First-principles data

[ωB97M-V/SMD//B3LYP-D4] first transition state in the aqueous cleavage of the Si-O bond of Si(OSi(OH)3)2(OH)-OSi(OH)3 (a cluster model of SiO2) by H3PO4, 3 further explicit waters, etchant at 1 mol/L, associative path; at this point: Si-O forms: Wiberg index of the scissile Si–O bond to the leaving group = 0.68, intrinsic atomic orbital (IAO) charge on the Si center = 1.91 e, leaving O atom charge (IAO) = -1.01 e, Wiberg index for the partially formed Si-O bond = 0.22
[rev-vdW-DF2//r²SCAN+rVV10] SrF2(111), reaction Sr* + 2 F* + 2 HCOOH(g) → Sr vacancy + Sr(HCOO)2(g) + 2 HF(g) at a top Sr atom (originally bonded to 7 F), 1.29 nm² cell (remark: r2SCAN+rVV10 missed its lab check on which materials etch): overall reaction energy per removed atom = 5.56 eV
[DFT (PBEsol)] α-cristobalite SiO2(101) with 4.9 single silanols per nm², band of the O-H stretch of OH bonded to Hf (the highest in wavenumber of 3 such; one mode per cell) at the reacting site before the step Hf-O-H* + SiH(NMe2)3 → Hf-O-SiH(NMe2)2* + HNMe2 (earlier: HfCl4 binds at O-H and loses Cl as HCl, then H2O replaces the grafted group's Cl with OH, releasing HCl (three times)), 1.6 nm² cell: mean internuclear distance r of the bonds taking part in the stretch = 0.964 angstrom
[DFT (r2SCAN)] C dangling bond with three Si back bonds near the interface of SiO2 on 4H-SiC{0001} polar faces, 0.8 Å into the 4H-SiC from interface 2, the C face, (000-1), of 4H-SiC against SiO2, total charge 0, reaction: C-H + HCl → C-Cl + H2 (remark: one path at one site in one model; an end point may not be fully relaxed; not checked against measurements): ΔETS relative to a lone neutral passivated DB and HCl gas = 6.33 eV, ΔE_rxn (separated reactants → separated products) = 2.01 eV
[hybrid DFT (HSE06)] h-BN (space group P63/mmc), C-vacancy pair (CB–VN), at the measured lattice, charge +1, spin 1/2, about C2v symmetry, nucleus: B with 3 N at 1.42 to 1.44 Å, 4.59 Å from the atom with the most spin (remark: in a test radical the isotropic part was over 25% off the all-electron value): principal ¹¹B hyperfine coupling constant of smallest magnitude = 6.62 MHz, middle ¹¹B hyperfine tensor eigenvalue (ordered by magnitude) = 7.10 MHz, largest-magnitude principal value of the ¹¹B hyperfine tensor = 9.74 MHz, core polarisation term of the ¹¹B isotropic HFCC = 0.24 MHz
[DFT (r2SCAN)] cubic O3Y2, Sb-for-Y substitution (SbY), on the Y site with 6 O neighbours at a mean 2.28 Å, net spin 0 μB at charge 0 and 1 μB at charge -1, in a metastable form at charge 0 (remark: one charge is never the lowest (negative U); such energies were too low in their lab check): vertical photoionisation energy for electron release from charge state -1 = 2.64 eV
[HSE06 on r²SCAN geometries] Ga2O3 in the amorphous phase, O atom (bonded to 3 Ga; 2.61 Å from the defect) at an O vacancy (charge 0; the missing O was bonded to 3 Ga; nearest metals Ga at 1.6 Å, Ga at 1.6 Å, Ga at 2.7 Å, Ga at 3.1 Å and Ga at 3.6 Å) (remark: such values missed their lab check; a learned potential made the glass): electric quadrupole coupling constant C_Q of the O-17 nucleus = 5.36 MHz
[r²SCAN+rVV10] initially bare monoclinic WO3(001), after adsorbing 5.5 HCl per nm², 1.08 nm² cell: average Bader charge on added Cl atoms coordinated to 1 W = -0.56 e, average Cl–W distance for added Cl with 1 bonded W neighbours = 2.422 angstrom
[r²SCAN-D4//ωB97X-D3(BJ)] gas-phase dissociative ionization e⁻ + Ti(tBu)(OMe)3 → Ti(OMe)3 + tBu⁺ + 2 e⁻ (remark: not checked against measurements): thermodynamic threshold (T = 0 K) = 8.81 eV
[DFT (r2SCAN)] wurtzite GaN (space group P63mc), O on N's site next to interstitial F, charge 0, Cs symmetry, local vibrational mode: the 4th highest of 5, in a phonon gap (remark: its lab check passed, but had no case like this): harmonic wavenumber ν̃ = 433 1/cm, harmonic vibrational frequency with ¹⁸O substituted for ¹⁶O at the defect O atom = 413 1/cm
[B3LYP-D4/C-PCM with no outer waters] aqueous [WO2F(OH)3]³⁻, distorted octahedral, doublet: highest normal-mode frequency (harmonic) = 3811 1/cm
[optB88-vdW//rev-vdW-DF2] NiCl2(a) → NiCl(a) + Cl(a) on Si-terminated NiSi2(111) predosed to a coverage of 7.8 H atoms/nm², 1.15 nm² cell (remark: the same calculation in rev-vdW-DF2 missed its lab check on clean surfaces' barriers; the layer rearranges into a higher form than its reference, and a lower one may exist; it may split as it lands): reaction barrier measured from the adsorbed reactant = 0.52 eV
[DLPNO-CCSD(T)/CBS//B3LYP-D4 plus ωB97M-V/SMD solvation] the aqueous cleavage of the Si-Si bond of SiH3-SiH3 (a cluster model of silicon) by HF2⁻, no further explicit waters, etchant at 1 mol/L, associative path (remark: this method missed its lab check; the change with temperature is unreliable; B3LYP-D4 and ωB97M-V disagree, so the saddle may be misplaced; with so few waters the barrier may be far off): lg(k/s⁻¹) per bond from Eyring theory at 80 °C and c(etchant) = 1 mol/L = 1.0
[DFT (PBEsol)] NiSi (space group Pnma), Mg randomly substituted for Si, 3.1 per 100 lattice sites, or 6% of the Si sites: density of states at the Fermi level = 0.25 states/(eV atom)
[hybrid DFT (HSE06)] substitutional Zn on an Hf site near the amorphous HfO2/amorphous InGa3Zn2O8 interface, 1.0 Å into the amorphous HfO2 from interface 1, at a site bonded to 5 O (remark: one site in one model): total spin moment in charge state +1 = 1 μ_B, shortest bond length of the Zn atom, to O, charge state +1 = 1.931 angstrom, Q(Zn) from IAO analysis, charge state +1 = 1.53 e, maximum on-site spin moment from Hirshfeld partitioning, on O, charge state +1 = 0.51 μ_B
[harmonic transition-state theory on RPBE//rev-vdW-DF2] Al(CH3)I2* → Al(CH3)I* + I* step on a η2-CuAl(001) slab with Al/Cu termination, Miller indices referred to axes b < c < a (remark: the saddle has no imaginary mode on a rigid slab): log10(kf/s⁻¹) at 200 °C = 9.3, log10(kf/s⁻¹) at 300 °C = 9.9, log10(kf/s⁻¹) at 400 °C = 10.3, log10 of the reverse reaction rate per site in s⁻¹ at unit coverages and 300 °C = 10.0, log10 of the probability of reaction per surface impingement from the gas at 300 °C = 0.0
[r²SCAN on r²SCAN+rVV10 geometries] γ-polytype InSe (R3m) where Zn occupies 3.12% of the In sites, dopant density 5.3 × 10²⁰ cm⁻³, bulk layered crystal, periodic array of neutral dopants, site beside 3 Se and 1 In (in its layer's lower half, along z), at the undoped r2SCAN+rVV10 lattice, site symmetry 3m, no spin-orbit coupling (remark: the same calculation in HSE06 missed its lab check; another form is close in energy, and other methods may prefer it): blue shift of the absorption edge = 0.542 eV, optical effective mass of holes m*_opt = 0.561 m_0, Drude plasma frequency = 1.14 eV
[RPBE ΔSCF on r²SCAN+rVV10 geometries] bare Co(0001), Hf atom (bonded to 4 F, and to 2 Co of the surface) of intact adsorbed HfF4, coverage 1.19 per nm² (remark: its lab check passed, but had no case like this; its calibration, in a metal, may not carry over; less sure for a transition metal in a compound): binding energy of the Hf 4f7/2 photoemission line (zero at the Fermi level, calibrated using one measured line) = 16.23 eV
[r²SCAN+rVV10 on rev-vdW-DF2 geometries] (111)-oriented germanium passivated with one hydrogen atom on each topmost atom, ordered monolayer of the alkene C12H7F17 (Ge-H* + R-CH=CH2 → Ge-CH2CH2R*, R = 1H,1H,2H,2H-perfluorodecyl), 3.61 molecules per nm², 2 per cell (remark: this kind of calculation missed its lab check; such changes were mostly too negative): coating-induced vacuum level shift without band bending = 1.00 eV
[HSE06 ΔSCF on r²SCAN geometries] rhombohedral AlLaO3, Sr-H pair (Sr_La–H_i), charge 0, atom: Sr with 1 H at 2.27 Å, 12 O at 2.53 to 2.97 Å and 1 Al at 3.13 Å, part of the defect (remark: such values missed their lab check, which had only other elements): Sr 3d core-level binding energy shift relative to substitutional Sr on the La site in charge state -1 = 0.13 eV
[HSE06 ΔSCF] amorphous Al2O3/amorphous InGaZnO4 heterostructure, O atom (bonded to 3 Al at 1.78 to 1.83 Å; 5.3 Å into the amorphous Al2O3 from the interface) in a stack (remark: atoms' shifts narrowly missed their lab check; one small model of the interface): ΔEB(O 1s) referenced to the average line position inside the a-Al2O3 layer = 0.07 eV
[harmonic transition-state theory on optB88-vdW//rev-vdW-DF2] reaction AlH(CH3)2* → AlH(CH3)* + CH3* on Al-terminated RuAl(100) precovered with 3.1 (Cp) per nm², 1.61 nm² cell (remark: the same calculation in rev-vdW-DF2 missed its lab check on clean surfaces' barriers; an adsorbed state may be short-lived; no saddle, and the path may rise further): log10(kf/s⁻¹) at 200 °C = 4.2, log10(kf/s⁻¹) at 300 °C = 5.4, log10(kf/s⁻¹) at 400 °C = 6.3
[ωB97X-D3(BJ)] gaseous Cu(nacnac)(N2)⁺, doublet, cation of: (N,N'-dimethyl-2,4-pentanediiminato)(dinitrogen)copper: shortest Cu–N bond length (central atom to ligand) = 1.924 angstrom, maximum Cu–N distance (central atom to ligand) = 1.983 angstrom, min ∠N-Cu-N = 100 °, max. bond angle N-Cu-N = 130 °
[ωB97M-V//r²SCAN+rVV10] fluorinated (10-10)-oriented wurtzite ZnO, fluorine areal density 11.9×10¹⁴ cm⁻², ligand transfer F* + SiHCl(CH3)2 → Cl* + SiHF(CH3)2, which hands Cl to a top Zn atom (originally bonded to 4 F and 1 O), 1.34 nm² cell (remark: not checked against measurements; the surface is metastable, as it has a lower form): energy of the lowest-energy bound state located relative to the separated reactants = -1.62 eV, E(separated products) − E(most strongly bound state found) = 0.71 eV
[DD-PBE0 on HSE06 geometries] 4H-SiC (space group P63mc), B on Si's site next to Mg on Si's site, 4H polytype, charge 0, spin 3/2, on the quasi-cubic site of Si and the quasi-cubic site of Si, about C1 symmetry, nucleus: B with 4 C at 1.67 to 1.77 Å, part of the defect, 1.67 Å from the atom with the most spin (remark: the ground state is unsure; the sign means little, as η is near 1): nuclear quadrupole coupling constant of ¹¹B = 0.40 MHz
[DFT (r2SCAN)] Ga-Zn-O in the amorphous phase (Ga:Zn at. ratio 1:2), Zn atom (bonded to 4 O; 3.00 Å from the defect) at interstitial H (charge +1; as a hydroxyl; nearest metals Ga at 2.5 Å, Zn at 2.6 Å, Zn at 2.7 Å, Ga at 2.8 Å and Zn at 3.0 Å) (remark: not checked against measurements; a learned potential made the glass; includes a lasting rearrangement of the glass; without the cell's charged background, about 0.2 eV higher per unit of positive charge; with the core hole its sign may differ): initial-state ΔBE(Zn 1s) vs. the Zn mean in the defect-free film = 0.14 eV, ΔEB(Zn 1s, initial state) with respect to the same site in the defect-free cell = 0.17 eV
[PBEsol on r²SCAN geometries] GaInO4Zn, primary knock-on oxygen atom, layered, Ga/Zn-ordered structure, axes b < a < c, bonded to 3 In and 1 Zn, 182-atom cell at 0 K, kicked along [0.04 1 0.49], 31° from pointing at a bonded neighbour, on a line that passes 1.1 Å from the O atom 2.6 Å ahead, one trajectory after a recoil of 20.6 eV (remark: not checked against measurements): stored defect energy after relaxation = 5.50 eV
[rev-vdW-DF2] N2H4 adsorbed on Ru(10-15) precovered with 1.2 dmpd per nm², 1.69 nm² cell, dmpd: 2,4-dimethylpentadienyl (remark: this method missed its lab check on clean surfaces; the clean surface's cell may differ in width): shift in adsorption energy vs. the clean surface (positive if weaker) = 0.40 eV
[HISS] monoclinic O2Zr (space group P21/c), Se-for-O substitution (SeO), on the O site with 4 Zr neighbours at a mean 2.21 Å, net spin 1 μB at charge +5 and 0 μB at charge +4 (remark: it has rearranged away from the named sites; one charge is never the lowest (negative U); an unsure charge correction; such values missed their lab check): reorganization energy in charge state +5, from the optimized geometry of charge state +4 = 0.94 eV, Huang–Rhys factor in charge state +5, starting from the geometry of charge state +4 = 25, effective vibrational quantum ħΩ at charge +5 along the generalized coordinate Q between charge states +5 and +4 = 31 meV, reorganization energy in charge state +4, from the optimized geometry of charge state +5 = 1.05 eV, Huang–Rhys factor in charge state +4, starting from the geometry of charge state +5 = 26, effective vibrational quantum ħΩ at charge +4 along the generalized coordinate Q between charge states +5 and +4 = 34 meV
[DFT (PBEsol)] Ti substituting for Al at the RuAl(110)/N-terminated TiN(111) coincidence interface, one solute atom per 1.64 nm², matched at 13:21 surface cells, rotated by 11.3°, TiN strained by 1.7% and -1.2% (remark: the same calculation in r2SCAN missed its lab check; an idealized interface, with no sites tried inside the TiN): Rice-Wang ΔW_sep per solute, solute retained on the cleaved TiN surface (< 0 embrittling) = 0.10 eV
[DD-r²SCAN] monoclinic HfO2 (space group P21/c), Si-Y pair (SiHf–YHf), in its lowest form at each charge (remark: not checked against measurements): V_rel (q = -1, EF = VBM) = 11.6 Å^3, charge-state -1 relaxation volume, Fermi level pinned to the conduction band edge = 10.3 Å^3, ∂E^f/∂ε_biax, (001) plane, tensile ε > 0, q = -1, EF = VBM = -15 meV/%, first derivative of the defect formation energy with respect to tensile strain, [100] uniaxial stress, q = -1, Fermi level pinned at the top of the valence band = -68 meV/%
[DFT (r2SCAN)] Ga-Zn-O in the amorphous phase (Ga:Zn at. ratio 1:1), O atom (bonded to 2 Ga and 2 Zn at 1.85 to 2.08 Å), defect-free, quenched sample 4 (remark: such values missed their lab check; a learned potential made the glass): electric quadrupole coupling constant C_Q of the O-17 nucleus = 2.05 MHz, EFG asymmetry parameter η = 0.59